First-principles data

PW6B95-D3(BJ)//ωB97X-D3(BJ) predicts that the reactant complex of the gas-phase reaction RuCp2 + SiH(OSiH3)3 → RuHCp + Si(OSiH3)3(cyclo[CHCHCHCHCH]) (singlet; second reactant: a molecular model of a hydride; surface modeled: silica) (remark: not checked against measurements) has a H(298 K) − ΣH(free reactants, 298 K) of 107.9 kJ/mol. DFT-r2SCAN gives o-HfO2 (Pca2₁, polar) ((011) film at -1% biaxial strain, uniform polarization reversal with the polar and spacer layers swapping roles) (remark: the same calculation in r2SCAN+rVV10 missed its lab check; real films switch at far lower fields) an intrinsic coercive field from the maximum slope of the switching path, forward of 18.8 MV/cm and an ideal coercive field from the steepest point of the switching energy profile, backward of 18.6 MV/cm. DFT-PBEsol predicts that an anatase TiO2 supercell of 12 formula units with 2 Ti replaced by In and 1 O vacancy (lowest arrangement found, stress-free, space group P1, the ideal anatase cell's axes a ≤ b, single domain at 0 K and fixed strain) (remark: the same calculation in r2SCAN+rVV10 missed its lab check) has a lowest principal value of the static dielectric constant κ of 21.6, a principal static dielectric constant ε2 (ε1 ≤ ε2 ≤ ε3) of 39.5 and a maximum static dielectric eigenvalue ε_max of 43.0. transition-state theory on r2SCAN+rVV10 predicts that (dimethylamino)trimethylsilane adsorbed on GaN(0001) with a mixed 3:1 OH:H2O termination, one group on every top Ga atom (1.05 nm² cell, gas at 10 Pa) (remark: not checked against measurements; the polar slab has an unscreened field; the slab has a lower form) has a log10 of the fractional coverage of physisorbed or chemisorbed intact molecules in equilibrium with the gas at 250 °C, not counting reactions of -8.1. rev-vdW-DF2//r2SCAN+rVV10 gives bis(acetylacetonato)dicarbonylruthenium adsorbed on pristine C54-TiSi2(001) (1.57 nm² cell) (remark: not checked against measurements; a lower, reacted state exists; includes a rearrangement of the surface; the adsorbed molecule has a nearly broken bond; the slab has a lower form) a molecular adsorption energy, E(surface + molecule) − E(surface) − E(molecule) of -4.26 eV. HISS gives oxygen-vacancy–hydrogen complex near the interface of an amorphous SiO2 film on amorphous InGaZnO4 (6.4 Å into the amorphous InGaZnO4 from interface 1) (remark: one site in one model; shallow levels aren't counted; the passivant doesn't stay bonded at the defect; includes a wider rearrangement of the stack) an equilibrium charge state over the entire bandgap of amorphous InGaZnO4 of 3 e. LDA on r2SCAN+rVV10 geometries gives a shorted capacitor of polar (Pca21) ZrO2 (001) between Zr(0001) electrodes (8 cation planes thick, hcp Zr strained to fit the film, abrupt single-domain model, polarization counted from cubic fluorite) (remark: the same calculation in HSE06 missed its lab check; the electrode is strained by up to 6.2%; an electrode reconstructed) a φBn at the interface where P points from the electrode into the film of 0.39 eV, a Schottky barrier for electrons ΦBn (P toward the contact) of 0.60 eV, a Φp (P pointing away from the interface) of 3.37 eV and a hole injection barrier at the electrode to which the polarization points of 3.16 eV. optB88-vdW//rev-vdW-DF2 gives the dissociation of adsorbed Ta(CH3O)(NH3) to adsorbed Ta(CH3O) and NH3 on N-terminated ε-TaN(10-11) (remark: the same calculation in rev-vdW-DF2 missed its lab check) a barrier height from the adsorbed reactant to the transition state of 0.64 eV. ωB97M-V//ωB97X-D3(BJ) predicts that the gas-phase dissociation Pt(CO)2(OH2) → Pt(CO)2 + H2O (remark: not checked against measurements) has a bond strength (BDE, 0 K) of 0.09 eV. r2SCAN+rVV10 predicts that H2 adsorbed on hydroxylated monoclinic ZrO2(-111), with 4.5 bridging OH per nm², carrying the product of O-H* + MoO2Cl2 → O-MoO2Cl* + HCl (1.33 nm² cell) (remark: not checked against measurements; the precursor's own reaction is doubtful) has a molecular adsorption energy, E(surface + molecule) − E(surface) − E(molecule) of -0.19 eV. ωB97M-V//ωB97X-D3(BJ) predicts that gaseous TaCl2(NH2) (name: amidodichlorotantalum) (remark: a ground state's spin is unsure; spin-contaminated) has a Ta 5d character of the orbital vacated on vertical ionization of 71 %, a Ta 6s character of the orbital vacated on vertical ionization of 25 % and a r_rms of the orbital vacated on vertical ionisation of 1.5 angstrom. LAK on r2SCAN geometries gives a Zn atom (bonded to 4 O; 3.08 Å from the defect) at an O vacancy holding two H (charge 0; as two H on metals; the missing O was bonded to 3 In; nearest metals In at 2.0 Å, In at 2.2 Å, In at 2.3 Å, Ga at 3.0 Å and Zn at 3.1 Å) in amorphous multicomponent oxide with In, Ga and Zn cations in a mole ratio of 4:2:3 (remark: such values missed their lab check; a learned potential made the glass) a ⁶⁷Zn NMR quadrupolar coupling parameter C_Q of 24.7 MHz. PBEsol + Boltzmann transport with a constant mean free path predicts that V3GeC (space group Cmcm, #63) (r2SCAN structure, axes a < c < b) (remark: not checked against measurements) has a Δρ⊥/ρ0 (orbital, averaged over three axes, Bλ = 100 T·nm) of 2.4 %, a Δρ⊥/ρ0 (orbital, averaged over three axes, Bλ = 1000 T·nm) of 51 %, an ordinary (orbital) longitudinal magnetoresistance averaged over three axes at a field–mean-free-path product of 100 T nm of 0.97 % and an ordinary (orbital) longitudinal magnetoresistance averaged over three axes at a field–mean-free-path product of 1000 T nm of 17 %. r2SCAN+rVV10 gives the reaction Ru(cymene)(chd·H)* + H2 → RuH(cymene)* + chd·H2 on methylated amorphous SiO2 (a model of SiOCH), with 2.8 Si-CH3 and 1.4 OH per nm², carrying the product of O-H* + Ru(cymene)(chd) → O-Ru(cymene)(chd·H)* (1.45 nm² cell) (remark: one patch of a glass that a learned potential made; the slab may have a lower form) a Ru–H bond length of the newly formed bond in the product of 1.62 angstrom. rev-vdW-DF2 with spin-orbit coupling gives a 3-layer stack of MoS2 in AbA BcB AbA stacking (sites lettered from the bottom, anions in capitals) (remark: not checked against measurements) a proportion of the conduction-band-edge state localised in layer 2 from the bottom of 39 % and a proportion of the conduction-band-edge state localised in layer 3 from the bottom of 31 %. r2SCAN+rVV10 on rescaled r2SCAN geometries predicts that oxygen trapped by the aluminum vacancy in IrAl (space group Pm-3m, #221) (O next to 4 Al and 1 Ir, one Ir atom moved from its own site to a site of Al) (remark: not checked against measurements; the real crystal is probably full of vacancies, unlike this ideal one) has an Eb of interstitial O to the vacancy (no ZPE, Eb > 0 for attraction) of 0.59 eV and a vacancy trap binding energy for the oxygen interstitial (attraction positive, r2SCAN ZPVE included) of 0.62 eV. LAK on r2SCAN geometries gives an O atom (bonded to 1 Ga and 2 Zn; 1.89 Å from the defect) at an O vacancy (charge +2; the missing O was bonded to 2 Ga and 1 Zn; nearest metals Ga at 1.9 Å, Zn at 1.9 Å, Ga at 2.0 Å, Zn at 3.2 Å and Zn at 3.3 Å) in amorphous InGaZnO4 generated with a cooling rate of 3 K/ps (remark: such values missed their lab check; a learned potential made the glass; the sign means little, as η is near 1) an oxygen-17 quadrupolar coupling C_Q of 4.47 MHz. B3LYP-D4/C-PCM gives the first transition state in the aqueous cleavage of the Ga-O bond of Ga(OH)2(H2O)-OGa(OH)2(H2O) (a cluster model of Ga2O3) by H2O2 (keeping its O-O bond) (3 further explicit waters, etchant at 1 mol/L, a path on which the metal first binds the new group; at this point: Ga-O forms) a gallium–oxygen separation along the bond to the leaving group of 1.906 angstrom, a magnitude of the imaginary vibrational frequency of 55 cm^-1, a length of the forming Ga–O bond of 2.797 angstrom and an attack angle relative to the bond to the leaving group of 73 °. DFT-PBEsol gives carbon incorporated interstitially at the coincidence phase boundary between (110)-oriented tetragonal WSi2 and Si-terminated, (111)-oriented cubic (3C) SiC (one solute atom per 0.71 nm², matched at 4:9 surface cells, rotated by 0.2°, SiC strained by -1.7% and -2.5%) (remark: not checked against measurements; an idealized interface, with no sites tried inside the SiC) a minimum segregation energy over all sites, referenced to an interstitial site in bulk WSi2 (negative = attractive) of -4.01 eV. LDA on r2SCAN+rVV10 geometries predicts that a free-standing (101) film of 6 cation layers cut from tetragonal (P42/nmc) HfO2 (indexed on a 3.6 × 3.6 × 5.2 Å cell, bare, doped with 1 Be for Hf and 1 O vacancy per 45 Å² cell, dopants in the outermost cation layer) (remark: the same calculation in r2SCAN+rVV10 missed its lab check; the doped film is only metastable; the doped film is only metastable with the dopants in the middle) has a segregation energy from the film's middle (negative if favorable) of -1.968 eV per Be. RPBE//r2SCAN+rVV10 predicts that the reaction Mn(CO)2* + 2 Cl* → Mn vacancy + MnCl2(CO)2(g) at a top Mn atom (originally bonded to 5 Cl) on MnCl2(10-14) (1.58 nm² cell) (remark: not checked against measurements; a state may be metastable; another spin state is close in energy) has an E_des of the etch product of 0.07 eV. r2SCAN+rVV10 gives the reaction Si-O + H2O → Si-OH + H-O of one molecule with one Si-O bond in glassy SiO_x at x = 1.75 (Si40O70 structural model) (at one 1.63 Å bond picked for a low transition state, with the attacked Si bonded to 4 O, and the leaving O to 2 Si at an angle of 137° to the bond, in the product) (remark: the glass is a bond-switching model) a Bader atomic charge Q of the attacked silicon centre of 3.26 e, a leaving O Bader charge of -1.45 e, a q_Bader(O of the molecule) of -1.46 e and a partial charge (Bader) on the transferred H of 0.65 e. rev-vdW-DF2 predicts that the γ-TiAl(110) slab with one C-for-Al substitution 2.7 Å from its Al-terminated surface (indices of the four-atom cell, C relaxes off the site) (remark: metastable, as a structure with a displaced host atom lies over 1 eV lower) has a height of the carbon atom over the uppermost atoms of the pristine surface of -2.68 angstrom, a C displacement from the ideal lattice site of 2.01 angstrom, a C–Ti NN distance of 2.04 angstrom, a C–Al NN distance of 2.08 angstrom, a Bader charge of the carbon atom of -2.03 e and a maximum displacement of the host atoms of 0.14 angstrom. PBE0-D3(BJ)/SMD//B3LYP-D4 with 12 explicit outer waters gives the aqueous equilibrium [In(C10H12N2O8)(H2O)2]⁻ ⇌ [In(C10H12N2O8)(OH)]²⁻ + H2O + H⁺ (ligand, in any protonation state: ethylenediaminetetraacetate) (remark: the same calculation in ωB97M-V/SMD missed its lab check; the method's mean absolute error on like measurements is 2.2 log units) an acid ionization constant (pK_a) at 25 °C of 3.6. DFT-PBEsol predicts that the Ruddlesden-Popper phase Sr4Ti3O10 ((001) film at +1% biaxial strain, space group Fmm2, the ideal Ruddlesden-Popper cell's axes a ≤ b) (remark: not checked against measurements; functionals disagree on whether it's polar; its symmetry isn't settled) has an average a-axis polar displacement of titanium atoms of 0.051 angstrom, a mean polar off-centring of titanium along the b axis of 0.051 angstrom and an average c-axis polar displacement of titanium atoms of 0.000 angstrom. scalar-relativistic ωB97M-V predicts that an isolated Ca⁰–Zr⁰ atom pair (lowest electronic state found, spin-unrestricted) (remark: unlike r2SCAN's) has a twice the total spin projection (2S_z) at 0.8 Å of 0.00, a twice the total spin projection (2S_z) at 1 Å of 2, a twice the total spin projection (2S_z) at 1.8 Å of 0.00, a twice the total spin projection (2S_z) at 2 Å of 0.00 and a twice the total spin projection (2S_z) at 2.2 Å of 0.00. r2SCAN+rVV10 gives one He atom on suspended graphene with a hexagonal hexavacancy whose 6 edge carbons are substituted with O (at the transition state for passing through) an energy cost of deforming the sheet of 0.00 eV and a total spin magnetic moment of 0.00 μB. harmonic transition-state theory on rev-vdW-DF2 predicts that the reaction Mo((CH3)3CN)2(N(CH3)2)2(NH)* → Mo((CH3)3CN)2(N(CH3)2)(NH)* + N(CH3)2* on Mo/N-terminated β-Mo2N(001) (remark: this method missed its lab check on barriers) has a log₁₀ of the forward rate constant kf (s⁻¹) at 200 °C of 9.0, a log₁₀ of the forward rate constant kf (s⁻¹) at 300 °C of 9.6 and a log₁₀ of the forward rate constant kf (s⁻¹) at 400 °C of 10.0. DFT-PBEsol predicts that a chromium substitutional in C (space group Fd-3m, #227) (neutral, 2 unpaired electrons) (remark: from a small supercell, whose images affect the defect strongly) has a Cr–C distance to the 4 nearest C neighbors of 1.77 angstrom and a force constant k of the Cr–C stretch (4 nearest C atoms) of 28.1 eV/Å². harmonic transition-state theory on rev-vdW-DF2 gives decomposition of adsorbed CH3C(C)NC to adsorbed CH3CC and adsorbed CN on Al/Co-terminated CoAl(110) (remark: this method missed its lab check on barriers; the program warned about an electronic state) a log₁₀ of the forward rate constant kf (s⁻¹) at 200 °C of 4.5, a log₁₀ of the forward rate constant kf (s⁻¹) at 300 °C of 5.9 and a log₁₀ of the forward rate constant kf (s⁻¹) at 400 °C of 7.0. transition-state theory on rev-vdW-DF2//r2SCAN+rVV10 gives MoOF4 adsorbed on bare Pt(111) (1.07 nm² cell) (remark: this method missed its lab check on desorption; its electronic state is in doubt) a log10 k_des (k_des in s⁻¹) for desorption of the intact molecule at 150 °C of 12.6. binary-encounter-Bethe (BEB) theory on Hartree-Fock orbitals with an ωB97M-V threshold predicts that gaseous MgCl(SMe) (name: chloro(methanethiolato)magnesium) (remark: not checked against measurements) has a total electron impact ionisation cross-section at 10 eV of 0.214 Å², a total electron impact ionisation cross-section at 12 eV of 0.926 Å², a total electron impact ionisation cross-section at 15 eV of 2.84 Å², a total electron impact ionisation cross-section at 20 eV of 5.97 Å², a total electron impact ionisation cross-section at 30 eV of 9.79 Å² and a total electron impact ionisation cross-section at 50 eV of 12.4 Å².